First-principles data

1. triclinic C20H15NO3 [P-1, No. 2]: r2SCAN+rVV10 electron effective mass 14.00 m_0
2. orthorhombic CsCuZrSeS2 [Cmcm, No. 63]: r2SCAN+rVV10 electron effective mass 0.87 m_0